First-principles data

Calculations on Zr on Hf's site next to interstitial Cu in monoclinic HfO2 in P21/c (in its lowest form at each charge) with DD-r2SCAN (remark: not checked against measurements) yield a relaxation volume (charge -1, Fermi level at the valence band top) of 13.3 Å³, a relaxation volume (charge -1, Fermi level at the conduction band bottom) of 12.1 Å³, a slope of the formation energy with tensile biaxial strain in the (001) plane (charge -1, Fermi level at the valence band top) of -209 meV/% and a slope of the formation energy with tensile strain under uniaxial stress along [100] (charge -1, Fermi level at the valence band top) of -154 meV/%.
With PBEsol, we obtain for Se_As-v_As in zinc-blende GaAs in #216 (in the lowest-lying minimum on its diffusion path) (remark: a rival form or path lies close; the same calculation in r2SCAN missed its lab check) a relaxation volume (charge -2, Fermi level at the valence band top) of -11.8 Å³ and a relaxation volume (charge -2, Fermi level at the conduction band bottom) of -46.0 Å³.
Calculations on Ga solute atom at an Ag lattice site, coherent TB on (111), in cubic Ag in #225 with r2SCAN (VASP) yield a relaxation volume (far from the fault) of -6.7 Å³.
Calculations on Ca_Y-v_O in cubic Y2O3 (ground-state structure at each charge state q) with r2SCAN (remark: not checked against measurements) yield a relaxation volume (charge 0) of 2.3 Å³.
With r2SCAN, we obtain for B trapped at a vacancy of Si in Pd2Si in P-62m (the lowest of the inequivalent Si sites, B next to 9 Pd) (remark: rough, from a coarse k-mesh) a relaxation volume of -7.4 Å³.
With PBEsol, we obtain for In_Al-v_Al in zinc-blende AlAs (in the lowest-lying minimum on its diffusion path) (remark: a rival form or path lies close; not checked against measurements) a relaxation volume (charge -3, Fermi level at the valence band top) of -6.2 Å³ and a relaxation volume (charge -3, Fermi level at the conduction band bottom) of 5.0 Å³.
With r2SCAN, we obtain for Be on Al's site next to Ti on Al's site in wurtzite AlN in P63mc (in its lowest form at each charge) (remark: not checked against measurements) a relaxation volume (charge -1, Fermi level at the valence band top) of 0.3 Å³, a relaxation volume (charge -1, Fermi level at the conduction band bottom) of -6.4 Å³, a slope of the formation energy with tensile biaxial strain in the (001) plane (charge -1, Fermi level at the valence band top) of -175 meV/%, a slope of the formation energy with tensile strain under uniaxial stress along [100] (charge -1, Fermi level at the valence band top, minimum over orientations) of -68 meV/% and a slope of the formation energy with tensile strain under uniaxial stress along [100] (charge -1, Fermi level at the valence band top, maximum over orientations) of -51 meV/%.
Calculations on Cu_Cd in zinc-blende CdTe in #216 (ground-state structure at each charge state q) with DD-r2SCAN (remark: not checked against measurements) yield a relaxation volume (charge 0) of -21.6 Å³, a slope of the formation energy with tensile biaxial strain in the (001) plane (charge 0, minimum over orientations) of -4 meV/%, a slope of the formation energy with tensile biaxial strain in the (001) plane (charge 0, maximum over orientations) of 58 meV/%, a slope of the formation energy with tensile strain under uniaxial stress along [110] (charge 0, minimum over orientations) of -2 meV/% and a slope of the formation energy with tensile strain under uniaxial stress along [110] (charge 0, maximum over orientations) of 29 meV/%.
Calculations on C on N's site next to Ge on Si's site in beta-Si3N4 in P63/m (in its lowest form at each charge) with HSE06 (remark: not checked against measurements) yield a relaxation volume (charge 0) of 7.9 Å³.
Calculations on Cd_Ga in β-Ga2O3 (ground-state structure at each charge state q) with HSE06 (remark: not checked against measurements) yield a relaxation volume (charge -1, Fermi level at the valence band top) of 11.7 Å³, a relaxation volume (charge -1, Fermi level at the conduction band bottom) of 4.3 Å³, a slope of the formation energy with tensile biaxial strain in the (001) plane (charge -1, Fermi level at the valence band top) of -207 meV/% and a slope of the formation energy with tensile strain under uniaxial stress along [100] (charge -1, Fermi level at the valence band top) of -44 meV/%.
With HSE06, we obtain for Mg_C-S_C in cubic diamond (C) (ground-state structure at each charge state q) a relaxation volume (charge 0) of 16.0 Å³, a slope of the formation energy with tensile biaxial strain in the (001) plane (charge 0) of -827 meV/%, a slope of the formation energy with tensile strain under uniaxial stress along [110] (charge 0, minimum over orientations) of -527 meV/% and a slope of the formation energy with tensile strain under uniaxial stress along [110] (charge 0, maximum over orientations) of -292 meV/%.
Calculations on I_i in cubic Pt in #225 (iodine in its most stable position, adjacent to 9 Pt, with off-site displacement of host Pt) with r2SCAN (remark: run without spin, though r2SCAN would give the crystal moments; rough, from a coarse k-mesh) yield a relaxation volume of 39.6 Å³.